DFT results

DFT-PBE predicts that monoclinic HfZr2O6 [C2] (ε = +2.4% along [100], all other strain components zero) has a strain energy of 4.047 meV/atom and a uniaxial stress (tension positive) of 2.131 GPa. PBEsol+D3(BJ) predicts that trigonal Se [P3221] (+1.6% biaxial strain in the (10-10) plane, other dimensions held) has a strain energy of 5.475 meV/atom and an average in-plane normal stress (+ tensile, − compressive) of 2.297 GPa. PET-OMAD-S+D3(BJ) (machine-learned potential) gives 2H-CuInO2 [P63/mmc] (+3.6% (0001) biaxial strain, out-of-plane dimension fixed) a strain energy of 26.60 meV/atom and an average in-plane normal stress (+ tensile, − compressive) of 8.125 GPa. PET-MAD-S 1.6 (machine-learned potential) predicts that a 2D sheet of Sn2SSe (uniaxial strain of +0.8% in the sheet plane, transverse to the shortest primitive vector) has a strain energy of 0.174 meV/atom and a uniaxial stress (tension positive) of 0.162 N/m. PET-OMAD-S (machine-learned potential) predicts that monoclinic Zn2Hg2Se3Te [Pm] (uniaxially strained by -2.4% along [100]) has a strain energy of 3.803 meV/atom and a uniaxial stress (tension positive) of -1.850 GPa. DFT-r2SCAN predicts that monoclinic AlGaB4N6 [Pm] (biaxially strained by -1% in the (001) plane) has a strain energy of 3.351 meV/atom and an average in-plane normal stress (+ tensile, − compressive) of -6.850 GPa. DFT-PBE gives In5PSb4 [R3m] (+4.5% shear strain between [0001] and [1-100]) a strain energy of 3.840 meV/atom and a τ of 0.784 GPa. PET-OMAD-S+D3(BJ) (machine-learned potential) gives rhombohedral Bi2Te2S [R-3m] (+3.6% (0001) biaxial strain, out-of-plane dimension fixed) a strain energy of 22.68 meV/atom and an average in-plane normal stress (+ tensile, − compressive) of 3.240 GPa. DFT-PBE predicts that monoclinic CoPtSi2 [P21] (-3% (001) biaxial strain, out-of-plane dimension fixed) (remark: doubtful) has a strain energy of 33.67 meV/atom. PET-OMat-S (machine-learned potential) predicts that monoclinic Co3Ni2Si10 [C2/m] (biaxially strained by -3% in the (001) plane) has a strain energy of 16.60 meV/atom and an average in-plane normal stress (+ tensile, − compressive) of -7.405 GPa. GFN1-xTB (tight binding) predicts that monoclinic ZrNb7 [P2/m] (biaxially strained by -0.75% in the (100) plane) (remark: doubtful: the cell isn't fully relaxed) has a strain energy of 2.249 meV/atom and an average in-plane normal stress (+ tensile, − compressive) of -0.308 GPa. DFT-PBEsol predicts that orthorhombic HfZrO4 [Pmmn] (ε = +1.6% along [100], all other strain components zero) has a strain energy of 2.991 meV/atom and a uniaxial stress (tension positive) of 5.895 GPa. DFT-r2SCAN predicts that trigonal Cd2STe [P3m1] (biaxially strained by +1% in the (0001) plane) has a strain energy of 1.483 meV/atom and an average in-plane normal stress (+ tensile, − compressive) of 0.777 GPa. DFT-r2SCAN predicts that BaSrTi2O6 [Fm-3m] (-0.5% uniaxial strain along [110]) has a strain energy of 0.355 meV/atom and a uniaxial stress (tension positive) of -1.522 GPa. GFN1-xTB (tight binding) predicts that TiMoS4 [P-6m2] (-0.75% uniaxial strain along [1-100]) (remark: doubtful: it relaxed to a cell whose proportions differ from the given one's by over 8%) has a strain energy of 0.333 meV/atom and a uniaxial stress (tension positive) of -0.913 GPa. DFT-PBEsol gives a 2D sheet of MgPbO2 (+4% equibiaxial in-plane strain) a strain energy of 34.50 meV/atom and a mean in-plane 2D stress (positive = tensile) of 9.977 N/m. PW91 predicts that rhombohedral ScInN2 [R-3m] (biaxially strained by +0.8% in the (0001) plane) has a strain energy of 2.013 meV/atom and an average in-plane normal stress (+ tensile, − compressive) of 3.205 GPa. MACE-MPA-0 (machine-learned potential) predicts that rhombohedral GaAlO3 [R3m] (biaxially strained by +1% in the (0001) plane) has a strain energy of 2.832 meV/atom and an average in-plane normal stress (+ tensile, − compressive) of 4.454 GPa. MACE-MPA-0 (machine-learned potential) predicts that rhombohedral Rh3Pb2S2 [R-3m] (biaxially strained by -2% in the (0001) plane) has a strain energy of 8.983 meV/atom and an average in-plane normal stress (+ tensile, − compressive) of -3.900 GPa. DFT-PBEsol gives orthorhombic Sc2HfO5 [Cmc21] (ε = -3.6% along [100], all other strain components zero) a strain energy of 16.63 meV/atom and a uniaxial stress (tension positive) of -10.99 GPa. PET-OMAD-S (machine-learned potential) gives tetragonal BaCaTi2O6 [P4/mmm] (uniaxially strained by -2% along [001]) a strain energy of 4.281 meV/atom and a uniaxial stress (tension positive) of -5.939 GPa. EAM (force field) predicts that cubic Au2Pb [Fd-3m] (+3.6% (110) biaxial strain, out-of-plane dimension fixed) has a strain energy of 34.43 meV/atom and an average in-plane normal stress (+ tensile, − compressive) of 6.541 GPa. PET-OMat-S (machine-learned potential) gives rutile GeO2 (biaxially strained by +1% in the (001) plane) a strain energy of 1.776 meV/atom and an average in-plane normal stress (+ tensile, − compressive) of 2.814 GPa. EAM (force field) gives Pd4Au3Ag [C2/m] (-1.5% biaxial strain in the (100) plane) a strain energy of 3.391 meV/atom and an average in-plane normal stress (+ tensile, − compressive) of -2.351 GPa. PET-MAD-S 1.6 (machine-learned potential) predicts that HfZrTiN3 [P3m1] (+1.5% biaxial strain in the (0001) plane) has a strain energy of 5.824 meV/atom and an average in-plane normal stress (+ tensile, − compressive) of 5.532 GPa. SevenNet-0 (machine-learned potential) predicts that WMoCo6 [P-6m2] (+1.5% uniaxial strain along [11-20]) has a strain energy of 1.625 meV/atom and a uniaxial stress (tension positive) of 2.903 GPa. PET-OMat-S (machine-learned potential) predicts that orthorhombic Al4PSb3 [Pmm2] (biaxially strained by -1% in the (001) plane) has a strain energy of 1.545 meV/atom and an average in-plane normal stress (+ tensile, − compressive) of -0.887 GPa. PBE+D4 gives monoclinic Ba4P2FCl [C2/m] (biaxially strained by +1% in the (010) plane) a strain energy of 1.089 meV/atom and an average in-plane normal stress (+ tensile, − compressive) of 0.520 GPa. PET-OMAD-S+D3(BJ) (machine-learned potential) predicts that orthorhombic CdZn3Se3Te [Pmm2] (+3.6% shear, axes [010] and [100]) has a strain energy of 1.359 meV/atom and a τ of 0.491 GPa. SevenNet-l3i5 (machine-learned potential) predicts that tetragonal WMoCuAl5 [P4/mmm] (+3% (110) biaxial strain, out-of-plane dimension fixed) has a strain energy of 26.10 meV/atom and an average in-plane normal stress (+ tensile, − compressive) of 8.613 GPa. DFT (LDA) gives strontiofluorite (SrF2) (biaxially strained by +1% in the (110) plane) a strain energy of 1.099 meV/atom and an average in-plane normal stress (+ tensile, − compressive) of 1.370 GPa. r²SCAN+rVV10 gives trigonal GeBiSb3Te7 [P3m1] (biaxially strained by +0.75% in the (0001) plane) a strain energy of 0.827 meV/atom and an average in-plane normal stress (+ tensile, − compressive) of 0.551 GPa.